Calculated properties

compound  space group  case  theory  remark  result
(101) face of alpha-cristobalite SiO₂ with 2.4 O-bound trimethylsilyl groups and 2.4 OH groups per square nanometre  -  surface Si atom (bonded to O and 2 C, and to C of the adsorbate; 1.3 Å below the adsorbate-free surface's top heavy atom) beside reacted C2H2 (turned into C3H5 (with CH3 from the slab, on Si)), surface coverage 0.61 nm⁻²  HSE06 ΔSCF on r2SCAN+rVV10 geometries  its lab check passed, but had no case like this; one of several forms of this termination; other products may be lower  Si 2p3/2 BE (vs. E_vac of the adsorbate-free surface, one-point calibration to experiment) 105.62 eV; silicon 2p3/2 core-electron binding energy shift (ΔCEBE) from the same level in the substrate -2.24 eV
amorphous In₂O₃ (a-In₂O₃)  -  In atom (bonded to 6 O at 2.13 to 2.38 Å), pristine, quenched model 5  HSE06 on r2SCAN geometries  such values missed their lab check, which had only other elements; a learned potential made the glass  ¹¹⁵In NMR quadrupolar coupling parameter C_Q 176 MHz
amorphous In-Ga-Zn oxide (In:Ga:Zn = 1:1:2)  -  Zn atom (bonded to 4 O; 3.53 Å from the defect) at an O vacancy (charge +2; the missing O was bonded to 1 Ga and 3 Zn; nearest metals Zn at 1.7 Å, Zn at 2.4 Å, Ga at 2.4 Å, Zn at 3.0 Å and Ga at 3.3 Å)  LAK on r2SCAN geometries  such values missed their lab check; a learned potential made the glass; includes a lasting rearrangement of the glass  C_Q (e²qQ/h) of ⁶⁷Zn -16.3 MHz
Mo(CO)6 adsorbed on hydroxylated monoclinic HfO2(001), with 7.6 bridging OH per nm²  -  coverage 0.95 per nm², intact  RPA@PBEsol//r2SCAN+rVV10  not checked against measurements  energy of adsorption, negative when adsorption is favorable -0.54 eV
6-cation-layer unsupported (101) slab of anatase TiO₂ (space group I41/amd)  -  2×1 surface cell, unpassivated surfaces, 2 Sm_Ti and 1 V_O per 39 Å² supercell, dopants in the first (outermost) cation layer  one-shot HSE06 on r2SCAN+rVV10 orbitals and geometries  the same calculation in r2SCAN+rVV10 missed its lab check  segregation energy from the film center, negative if favorable -0.313 eV per Sm
amorphous Ga-Zn-O with Ga:Zn = 1:2  -  O atom (bonded to 4 Zn; 3.25 Å from the defect) at interstitial H (charge +1; as a hydroxyl; nearest metals Ga at 2.4 Å, Zn at 2.5 Å, Zn at 2.6 Å, Zn at 2.8 Å and Ga at 2.9 Å)  LAK on r2SCAN geometries  such values missed their lab check; a learned potential made the glass; includes a lasting rearrangement of the glass  ¹⁷O QCC (C_Q) 1.65 MHz
hydroxylated β-Ga₂O₃(010) with 5.8 terminal and 5.8 bridging OH/nm²  -  reaction O-H* + GaBr3 → O-GaBr2* + HBr (first ligand exchange), A = 1.37 nm² per surface cell  ωB97M-V//r2SCAN+rVV10  r2SCAN+rVV10 missed its lab check on barriers; a lower path may exist; the saddle may be that of another motion  E_a,fwd, largest local-minimum-to-saddle rise 0.88 eV; saddle-point energy relative to the separated reactants -1.05 eV; reverse barrier (largest rise from a minimum to a saddle) 0.79 eV
V_Ga near the interface of SiO₂ on polar Al₀.₂₅Ga₀.₇₅N surfaces  -  depth 5.8 Å into Al₀.₂₅Ga₀.₇₅N from interface 1 (metal-face Al₀.₂₅Ga₀.₇₅N(0001)/SiO₂ interface), bonded to 4 N  DFT (r2SCAN)  one site in one model; not converged with the cell's size; an unsure charge correction; the same calculation in HSE06 missed its lab check  thermodynamic charge-state transition energy (-1/-2) from the valence band top of Al₀.₂₅Ga₀.₇₅N 1.48 eV; thermodynamic charge-state transition energy (-2/-3) from the valence band top of Al₀.₂₅Ga₀.₇₅N 1.81 eV
initially bare Ir(100), after adsorbing 0.9 N per nm²  -  removal of one surface atom as Ir(g), 1.18 nm² cell  rev-vdW-DF2//r2SCAN+rVV10  not checked against measurements; an upper bound  removal energy at the easiest site found, with any ligands taken from the surface 8.04 eV
solution-phase oxidation by HO₂⁻ of the Si–Si linkage in SiH₂(SiH₃)–SiH₃ (a cluster mimicking silicon, with water as solvent)  -  etchant conc. 1 M, multistep oxidation, 0 extra explicit H2O  ωB97M-V/C-PCM//B3LYP-D4  this method missed its lab check; with so few waters the separated reactants lie too high, so the etchant seems too reactive  free energy of the pre-reaction complex with respect to the isolated reactants at 25 °C 27.9 kJ mol⁻¹; ΔG(IM1) vs. separated reactants (bond intact, 25 °C) -35.6 kJ mol⁻¹; relative Gibbs free energy of transition state 2 vs. separated reactants, Si–O bond forming and Si–O bond breaking, at 25 °C 1.9 kJ mol⁻¹; G_rel of intermediate 2 (adduct, 25 °C, reference: reactants at infinite separation) -34.7 kJ mol⁻¹; Gibbs energy of the third transition state relative to the separated reactants (Si-O forms, Si-Si breaks and O-O breaks, 25 °C) -7.6 kJ/mol; Gibbs free energy change from the separated reactants to the product complex at 25 °C -532.5 kJ mol⁻¹
α-Al₂O₃  -  Zn(Al)-Zn(Al) pair, global-minimum configuration found for each charge state  DD-r2SCAN  the supercell may bias an open shell's anisotropy; not checked against measurements  dE_f/dε for biaxial strain in the (001) plane, tension positive, q = 0 -306 meV/%; dE_f/dε for uniaxial stress ∥ [100] (ε > 0 in tension, q = 0, min. over orientations) -128 meV/%; rate of change of the formation energy with uniaxial-stress tensile strain along [100], q = 0, highest value over orientations -71 meV/%
Si-Si bond of the silicon cluster model Si(OH)₃-Si(OH)₃ undergoing oxidation by HO₂⁻ in aqueous solution  -  1 M etchant, +3 explicit H2O, multi-step oxidation  r2SCAN-D4/SMD//B3LYP-D4  this method missed its lab check  free energy of the pre-reaction complex with respect to the isolated reactants at 25 °C -24.6 kJ mol⁻¹; ΔG at 25 °C from the separated reactants to the first transition state (Si–O bond formation with hydrogen transfer) -1.3 kJ mol⁻¹; ΔG of the pre-cleavage intermediate measured from the separated reactants at 25 °C -14.7 kJ mol⁻¹; Gibbs free energy of TS2 (Si–O bond formation, Si–Si and O–O bond cleavage, 2 H transfers) relative to the separated reactants at 25 °C -22.2 kJ mol⁻¹; Gibbs free energy change from the separated reactants to the product complex at 25 °C -620.3 kJ mol⁻¹
freestanding (11-20)-oriented film of wurtzite GaN (P63mc, 10 cation layers thick)  -  double-sided H₂O adsorption, 3 per side per 29 Å² cell  r2SCAN+rVV10  not checked against measurements  average bond length in cation layer 1 from the surface (averaged over both surfaces) 1.881 Å; average bond length in cation layer 2 from the surface (averaged over both surfaces) 1.920 Å; average bond length in cation layer 3 from the surface (averaged over both surfaces) 1.944 Å; average bond length in cation layer 4 from the surface (averaged over both surfaces) 1.949 Å; average bond length in cation layer 5 from the surface (averaged over both surfaces) 1.948 Å
silicon (100)-(2×1) surface, dimer dangling bonds each saturated by one H  -  reaction Si-H* + MnCp2 → Si-Mn(C5H5)* + CpH (ligand exchange on a hydrogen-ended surface), A = 1.18 nm² per surface cell  RPBE//r2SCAN+rVV10  not checked against measurements  adsorption energy prior to reaction, negative for binding -0.37 eV; energy of reaction between isolated reactants and isolated products 0.14 eV
wurtzite AlN  P6₃mc, No. 186  C(N)-Ge(Al) pair, charge -1, spin 1/2, about Cs symmetry, nucleus: N with 3 Al at 1.85 to 1.87 Å and 1 Ge at 2.02 Å, 2.02 Å from the atom with the most spin, mean of 2 alike  hybrid DFT (HSE06)  this charge is never the stable one  local p-channel spin population (PAW-sphere projection) 0.081 electrons
GaS, 4 layers, AbbA CaaC BccB CbbC stacking order  -  stacking notation starts at the bottom, capitals mark anions  DFT (LDA)  not checked against measurements  interlayer distance between the facing atomic planes of layers 1 and 2 from the bottom 3.014 Å; interlayer distance between the facing atomic planes of layers 2 and 3 from the bottom 3.012 Å; interlayer distance between the facing atomic planes of layers 3 and 4 from the bottom 3.059 Å
cubic Y2O3  Ia-3  Fe on Y's site, on the Y site with 6 O neighbours at a mean 2.28 Å, net spin 4 μB at charge -1 and 3 μB at charge -2, in a metastable form at charge -1  DFT (r2SCAN)  this method missed its lab check  (1-/2-) defect level above the top of the valence band 4.24 eV; (1-/2-) defect level below the bottom of the conduction band 0.43 eV
hydroxylated hexagonal La2O3(0001), with 10.0 OH per nm²  -  reaction O-H* + La(iPrCp)3 → O-La(iPrCp)2* + iPrCpH (first ligand exchange), 1.20 nm² cell  rev-vdW-DF2//r2SCAN+rVV10  r2SCAN+rVV10 missed its lab check on barriers; a higher saddle may lie on the way  overall reaction barrier, maximum energy rise from any state to a subsequent state, including product desorption 0.94 eV
SiC  P6₃mc, No. 186  Si-site In at the Si-core 90° partial (Shockley type, basal plane), 4H polytype, Burgers vector 1/3⟨1-100⟩, line along ⟨11-20⟩, glide plane (0001), core structure: glide set, with the double-period reconstruction, one defect per 12.3 Å of line  DFT (r2SCAN)  -  d_NN(In), bulk, q = -1 2.12 Å; Löwdin atomic charge on In in the bulk (q = -1) 0.66 e
Si3Ge (P-4m2) with Tl on 12.5% of the Ge sites (1.5×10²¹ cm⁻³)  -  ordered alloy, periodic array of neutral dopants, at the undoped r2SCAN lattice, no spin-orbit coupling  HSE06 on r2SCAN geometries  this method missed its lab check  rigid-band m*_opt of the dopant-free host at matched hole concentration 0.375 mₑ; unscreened plasma energy of the undoped host in the rigid-band approximation at the same hole concentration 2.36 eV
short-circuited metal-insulator-metal stack (metal: Pt(111), insulator: wurtzite Al₀.₆₇Sc₀.₃₃N(0001))  -  8 cation planes thick, ordered alloy with zigzag chains of the rarer cation, fcc Pt strained to fit the film, single domain, with 1/3 O added for each outermost cation at its top interface, polarized away from the top interface  spin-polarized r2SCAN+rVV10 on geometries relaxed without spin  not checked against measurements; an interface reacted; includes any change in the interface's reconstruction  excess-oxygen formation energy at the initially stoichiometric interface (uncorrected, chemical potential set by O₂ at 0 K) -2.97 eV per O added
amorphous Al2O3 on amorphous InGaZnO4  -  O atom (bonded to 1 Al at 1.80 Å, 1 Ga at 1.83 Å and 1 In at 2.14 Å; 2.6 Å from the defect's centre; 0.4 Å into the amorphous Al2O3 from the interface) at an O vacancy with added F (charge +1; 2.3 Å into the amorphous Al2O3 from the interface) in a stack  HSE06 ΔSCF  atoms' shifts narrowly missed their lab check; one small model of the interface  O 1s CLS vs. mean BE inside defect-free a-Al₂O₃ 0.32 eV
α-Ga₂O₃:Si (R-3c) with 1.56% of Ga replaced by Si (6.5 × 10^20 cm^-3)  -  neutral dopants arranged periodically, fixed undoped r2SCAN cell, without spin-orbit interaction  LAK on r2SCAN geometries  the same calculation in HSE06 missed its lab check  electron optical mass (pristine host, rigid-band model, same carrier concentration) 0.377 mₑ; unscreened plasma energy of the undoped host in the rigid-band approximation at the same electron concentration 1.54 eV
monoclinic ZrO2  P21/c  Y on Zr's site next to Y on Zr's site, in its lowest form at each charge  hybrid DFT (HSE06)  the pair may not be bound; its two charges lie on unlike sites or axes; not checked against measurements  (0/-2) charge transition level above the VBM at -1.5% hydrostatic volume change 1.183 eV; (0/-2) charge transition level above the VBM at +1.5% hydrostatic volume change 1.152 eV; (0/-2) charge transition level above the VBM at -2% biaxial strain in the (001) plane 1.233 eV; (0/-2) charge transition level above the VBM at +2% biaxial strain in the (001) plane 1.167 eV; CTL (0/-2) referenced to the valence band edge at -1% strain, uniaxial loading along [100] 1.180 eV; CTL (0/-2) referenced to the valence band edge at +1% strain, uniaxial loading along [100] 1.153 eV